{"formula": "(-111)-oriented monoclinic HfO2 with a hydroxylated surface holding 2.3 terminal OH, 2.3 bridged OH and 2.3 H2O per square nanometre", "case": "surface O atom (bonded to 3 Hf, and to Mo of the adsorbate; 1.4 Å below the adsorbate-free surface's top heavy atom) beside intact adsorbed MoF6, coverage 0.76 per nm²", "xc": "PBEsol ΔSCF on r2SCAN+rVV10 geometries", "remark": "its lab check passed, but had no case like this; a bond of the surface opens", "O 1s binding energy (referenced to the vacuum level of the adsorbate-free surface, calibrated to one measured line) [eV]": 536.02, "O 1s CLS relative to the substrate component [eV]": 1.14}
{"formula": "SiO2 (amorphous, 4.1 surface OH per nm²)", "case": "surface O atom (bonded to Si, and to Ti of the adsorbate; 0.5 Å below the adsorbate-free surface's top heavy atom; one of 2 alike) beside the adsorbed product of the step O-H* + O-TiBr3* → (O)2TiBr2* + HBr (earlier: TiBr4 binds at O-H and loses Br as HBr), coverage 0.69 per nm²", "xc": "PBEsol ΔSCF on r2SCAN+rVV10 geometries", "remark": "its lab check passed, but had no case like this; one small patch, and a learned potential made the glass; the surface is metastable, as it has a lower form; the product may have lower forms", "O 1s binding energy (referenced to the vacuum level of the adsorbate-free surface, calibrated to one measured line) [eV]": 537.35, "O 1s CLS relative to the substrate component [eV]": -0.81}
{"formula": "hydroxylated anatase TiO2(001), with 4.7 terminal OH per nm²", "case": "surface O atom (bonded to Ti, and to Ti of the adsorbate; level with the adsorbate-free surface's top heavy atom; one of 2 alike) beside the adsorbed product of the step O-H* + O-TiBr3* → (O)2TiBr2* + HBr (earlier: TiBr4 binds at O-H and loses Br as HBr), coverage 0.78 per nm²", "xc": "PBEsol ΔSCF on r2SCAN+rVV10 geometries", "remark": "its lab check passed, but had no case like this; the real surface's full reconstruction is left out; the product may have lower forms", "O 1s binding energy (referenced to the vacuum level of the adsorbate-free surface, calibrated to one measured line) [eV]": 536.06, "O 1s CLS relative to the substrate component [eV]": 0.37}
{"formula": "fluorinated bixbyite Y2O3(111), with 3.1 bridging F per nm²", "case": "O atom (in C5H7O2; bonded to C, and to Y of the surface) of reacted acetylacetone (enol) (split into C5H7O2 (on Y) and H (on O)), coverage 0.52 per nm²", "xc": "r2SCAN ΔSCF on r2SCAN+rVV10 geometries", "remark": "its lab check passed, but had no case like this; other products may be lower", "O 1s binding energy (referenced to the vacuum level of the adsorbate-free surface, calibrated to one measured line) [eV]": 536.26, "O 1s CLS relative to the substrate component [eV]": 2.28, "initial-state term of ΔE_B(O 1s) relative to the substrate line [eV]": 1.47, "final-state contribution to the O 1s core-level shift relative to the substrate peak [eV]": 0.81}
{"formula": "hydroxylated wurtzite ZnO(0001), with 5.6 bridging OH per nm²", "case": "surface O atom (bonded to Zn, and to Sn of the adsorbate; accepting an H bond from O; 0.5 Å above the adsorbate-free surface's top heavy atom) beside the adsorbed product of the step O-Sn(NMe2)3* + H2O → O-Sn(NMe2)2(OH)* + HNMe2 (earlier: Sn(NMe2)4 binds at O-H and loses NMe2 as HNMe2), coverage 0.92 per nm²", "xc": "PBEsol ΔSCF on r2SCAN+rVV10 geometries", "remark": "its lab check passed, but had no case like this; the slab has an unscreened polarization field; the slab's own field lowers the top's lines by roughly 0.2 eV against the substrate's; the product may have lower forms", "O 1s binding energy (referenced to the vacuum level of the adsorbate-free surface, calibrated to one measured line) [eV]": 532.42, "O 1s CLS relative to the substrate component [eV]": -1.10}
{"formula": "bare α-Al2O3(0001)", "case": "surface O atom (bonded to 2 Al, and to C of the adsorbate; 0.4 Å above the adsorbate-free surface's top heavy atom) beside intact adsorbed dicobalt hexacarbonyl tert-butylacetylene, coverage 0.73 per nm²", "xc": "HSE06 ΔSCF on r2SCAN+rVV10 geometries", "remark": "its lab check passed, but had no case like this; a bond of the surface opens", "O 1s binding energy (referenced to the vacuum level of the adsorbate-free surface, calibrated to one measured line) [eV]": 537.88, "O 1s CLS relative to the substrate component [eV]": 2.64}
{"formula": "bare monoclinic-phase ZrO2 (-111) substrate", "case": "surface O atom (bonded to H and 2 Zr; 0.1 Å above the adsorbate-free surface's top heavy atom) beside reacted SiMe3(OH) (split into C3H9OSi (on Zr) and H (on O)), coverage 0.75 per nm²", "xc": "r2SCAN ΔSCF on r2SCAN+rVV10 geometries", "remark": "its lab check passed, but had no case like this; other products may be lower", "O 1s binding energy (referenced to the vacuum level of the adsorbate-free surface, calibrated to one measured line) [eV]": 536.54, "O 1s CLS relative to the substrate component [eV]": 1.39, "initial-state term of ΔE_B(O 1s) relative to the substrate line [eV]": 0.28, "final-state contribution to the O 1s core-level shift relative to the substrate peak [eV]": 1.11}
{"formula": "Ru(0001) surface with a 1/4 ML p(2×2) oxygen adlayer in hcp hollow sites", "case": "surface O atom (bonded to 2 Ru, and to Si of the adsorbate; 0.6 Å above the adsorbate-free surface's top heavy atom) beside reacted SiMeCl3 (split into CH3ClSi (on O and Ru) and 2 × Cl (on Ru)), coverage 0.99 per nm²", "xc": "PBEsol ΔSCF on r2SCAN+rVV10 geometries", "remark": "its lab check passed, but had no case like this; other products may be lower", "O 1s core-level binding energy relative to E_F (calibrated against one experimental peak) [eV]": 530.15}